Calculated properties

Formula	Space group	Method	E_form [eV atom⁻¹]
GaSbO4	#152	PBE	-1.40
RuNi3Si8	#166	PBE	-0.35